hybrid DFT (HSE06) predicts that H_ad–Nb_Mo complex, free-standing 2H-phase MoTe2 single layer (remark: the same atoms are lower as another defect; not checked against measurements) has a binding energy (positive if they attract) (between neutral defects) of 1.21 eV.
rev-vdW-DF2 predicts that H_ad–Ti_W complex, free-standing 2H-phase WSe2 single layer (remark: the same atoms are lower as another defect; not checked against measurements) has a binding energy (positive if they attract) (between neutral defects) of 1.46 eV.
hybrid DFT (HSE06) predicts that (Fe_WV_S) pair in suspended monolayer 2H-WS2 (remark: not checked against measurements) has a binding energy (positive if they attract) (between neutral defects) of 1.01 eV.
hybrid DFT (HSE06) predicts that (Fe_MoV_S) pair in suspended monolayer 2H-MoS2 (remark: not checked against measurements) has a binding energy (positive if they attract) (between neutral defects) of 1.50 eV.
DFT (r2SCAN) predicts that V_Zr–V_Al complex in Al3Zr4 (P6/mmm, No. 191) (remark: not checked against measurements; uses lower magnetic states in which it wasn't relaxed) has a binding energy (positive if they attract) (Al vacancy and Zr vacancy) of 0.24 eV.
DFT (r2SCAN) gives Al on Cu's site paired with one Cu vacancy in Cu2Al3 (P-3m1) (remark: not checked against measurements) a binding energy (positive if they attract) (Cu vacancy and Al on Cu's site) of 0.18 eV.
RPBE gives Ca_Al–V_Al defect complex in CaAl2 (Fd-3m, No. 227) (remark: not checked against measurements) a binding energy (positive if they attract) (Al vacancy and Ca on Al's site) of 0.27 eV.
hybrid DFT (HSE06) gives B on N's site beside a vacancy of N in free-standing monolayer h-BN (remark: depends on the cell's size; not checked against measurements) a binding energy (positive if they attract) (between neutral defects) of 2.03 eV.
hybrid DFT (HSE06) gives (W_MoV_Se) pair in suspended monolayer 2H-MoSe2 (remark: not checked against measurements) a binding energy (positive if they attract) (between neutral defects) of 0.01 eV.
DFT (r2SCAN) predicts that aluminum divacancy in Al (Fm-3m, No. 225) (remark: not checked against measurements) has a binding energy (positive if they attract) (2 × Al vacancy) of 0.01 eV.
DFT (r2SCAN) gives a missing Al atom (v_Al) in AlOs (Pm-3m, No. 221) (remark: not checked against measurements; its lowest form is Os vacancy plus Os on Al's site; uses lower magnetic states in which it wasn't relaxed) a binding energy (positive if they attract) (Os vacancy and Os on Al's site) of 0.33 eV.
DFT (r2SCAN) gives Pt on Al's site paired with one Al vacancy in PtAl (P213) (remark: not checked against measurements) a binding energy (positive if they attract) (Al vacancy and Pt on Al's site) of 0.33 eV.